DFT results

At the scalar-relativistic Hartree-Fock level, the Na–Te pair (neutral atoms, isolated) (lowest-energy electronic solution found, head-on encounter, energy as E_CM) (remark: not checked against measurements) shows a distance of closest approach (at 1 eV) of 2.124 Å, a distance of closest approach (at 3 eV) of 1.938 Å, a distance of closest approach (at 10 eV) of 1.619 Å, a distance of closest approach (at 30 eV) of 1.297 Å, a distance of closest approach (at 100 eV) of 1.002 Å and a distance of closest approach (at 300 eV) of 0.765 Å.